Compound & Case & Functional & Remark & Result \\
\hline
amorphous oxide of In and Ga in the atomic ratio 1:5 & O atom (bonded to 3 Ga; 3.75 Å from the defect) at interstitial H (charge +1; as a hydroxyl; nearest metals Ga at 2.5 Å, In at 2.6 Å, Ga at 2.6 Å, In at 2.6 Å and Ga at 2.7 Å) & r2SCAN & such values missed their lab check; a learned potential made the glass & ¹⁷O C_Q 4.37 MHz; electric field gradient asymmetry parameter 0.64 \\
amorphous InGaZnO4 of low density (4.75 g/cm³) & O atom (bonded to 1 Ga and 2 Zn; 2.88 Å from the defect) at an O vacancy holding two H (charge 0; as two H on metals; the missing O was bonded to 1 In and 3 Zn; nearest metals Zn at 1.8 Å, In at 1.9 Å, Zn at 2.0 Å, Zn at 3.2 Å and Zn at 3.2 Å) & HSE06 on r2SCAN geometries & such values missed their lab check; a learned potential made the glass; includes a lasting rearrangement of the glass & ¹⁷O C_Q 5.31 MHz \\
amorphous oxide of In and Ga in the atomic ratio 1:1 & O atom (bonded to 3 In and 1 Ga; 3.09 Å from the defect) at an O vacancy (charge 0; the missing O was bonded to 1 In and 2 Ga; nearest metals Ga at 1.5 Å, In at 1.6 Å, Ga at 2.6 Å, Ga at 3.3 Å and In at 3.4 Å) & LAK on r2SCAN geometries & such values missed their lab check; a learned potential made the glass & ¹⁷O C_Q -1.80 MHz \\
amorphous In-Ga-Zn oxide (In:Ga:Zn = 10:1:1) & O atom (bonded to 2 In and 1 Ga; 2.40 Å from the defect) at an O vacancy holding one H (charge -1; as H on metal; the missing O was bonded to 3 In; nearest metals In at 1.8 Å, In at 2.2 Å, In at 2.2 Å, In at 2.9 Å and In at 3.6 Å) & LAK on r2SCAN geometries & such values missed their lab check; a learned potential made the glass; it may ionize in a larger cell; metals trap two of the electrons, and in HSE06 such forms are almost never as stable as charge +1 & ¹⁷O C_Q 3.23 MHz \\